Simulation summary

α-quartz SiO2(0001) with 9.7 geminal silanols per nm², etch step (*O)SiF3 + ClF3(g) → *OClF2 + SiF4(g) (ClF3 breaking the last Si-O back bond; once the site has reacted with 1 HF), 1.44 nm² cell
functional: rev-vdW-DF2//r²SCAN+rVV10
remark: r2SCAN+rVV10 missed its lab check on barriers; a lower path may exist
E(TS) − E(adsorbed reactants): 1.24 eV
energy of the transition state with respect to the infinitely separated reactants: 0.76 eV
reverse barrier from the adsorbed products: 0.89 eV

Si3N4 on polar-face Al0.25Ga0.75N, N atom (bonded to 3 Si at 1.70 to 1.77 Å; 5.2 Å from the defect's centre; 4.0 Å into the amorphous Si3N4 from the interface at the metal face (0001) of Al0.25Ga0.75N) at an N vacancy (charge -1; 1.2 Å into the amorphous Si3N4 from the interface at the metal face (0001) of Al0.25Ga0.75N) in a stack
functional: HSE06
remark: one small model of the interface
ground-state IAO charge of N: -1.11 e

Ge(001)-2x1:Cl, reaction SiH2(g) + Cl* → SiH2Cl* (insertion in a surface bond) at a surface Ge atom, slab model with a 2.56 nm² lateral cell
functional: r²SCAN+rVV10
remark: other bonds change too
transition-state interatomic distance of the Si–Ge bond made in the reaction: 2.23 Å
transition-state interatomic distance of the Si–Cl bond made in the reaction: 2.48 Å
d(Ge–Cl) at the TS (bond cleaved): 2.49 Å
lower limit of the transition-state imaginary frequency: 229 cm⁻¹

protonolysis reaction Hf(CH3O)2(OH)2(g) + H2O(g) → Hf(CH3O)(OH)3(g) + CH3OH(g)
functional: transition-state theory with Eckart tunneling on CCSD(T)//ωB97X-D3(BJ)
remark: the same calculation in ωB97M-V missed its lab check on rates; overstated, as the saddle lies below the reactants; its basis overbinds saddles with such heavy atoms, so the barrier is probably too low
log10 rate constant (cm3 molecule-1 s-1, 100 °C, high-P limit): -13.4
log10 rate constant (cm3 molecule-1 s-1, 200 °C, high-P limit): -13.5
log10 rate constant (cm3 molecule-1 s-1, 300 °C, high-P limit): -13.6
log10 rate constant (cm3 molecule-1 s-1, 400 °C, high-P limit): -13.6

polar Pca2₁ phase of Hf0.25Zr0.75O2 with 6.25 cat.% Sc and compensating vacancies on 1.56% of O sites, zero stress, one Zr23Hf7Sc2O63 SQS supercell, coherent switching path through the t-phase
functional: PBEsol
remark: the same calculation in r2SCAN+rVV10 missed its lab check; real films switch at far lower fields
theoretical intrinsic coercivity from the steepest slope of the polarization-reversal path, forward: 9.7 MV/cm
intrinsic coercive field from the maximum slope of the switching path, backward: 8.9 MV/cm

beta-gallium(III) oxide (#12), potassium substituting for gallium, charge -1, spin 1/2, on the Ga site with 6 O at a mean 2.00 Å, about C1 symmetry, nucleus: Ga with 4 O at 1.83 to 1.85 Å, 2.91 Å from the atom with the most spin
functional: HSE06
remark: this charge is never the stable one; the isotropic part lacks core polarization
isotropic hf interaction constant a of ⁶⁹Ga: -13.5 MHz
⁶⁹Ga anisotropic hyperfine parameter b (A∥ = a + 2b): 0.43 MHz

interstitial F at the Σ5 (310)[001] symmetric tilt grain boundary in fluorite CoSi2, one solute atom per 0.89 nm²
functional: PBEsol
remark: not checked against measurements
segregation energy from its most stable form, which pushes one Co off its site into an interstice, in bulk CoSi2 (negative if bound) (most stable site): -1.29 eV

Si (silicon) (#227), Ge interstitial at the 30° Shockley partial dislocation, Burgers vector 1/6⟨112⟩, line along ⟨110⟩, glide plane (111), core structure: glide set, with its core atoms paired along the line, one defect per 15.4 Å of line
functional: r2SCAN
remark: not checked against measurements
charge transition level ε(+1/0) at the dislocation core, relative to the bulk VBM: 0.30 eV
(+2/0) transition level above the bulk valence band maximum for the defect in bulk material: 0.42 eV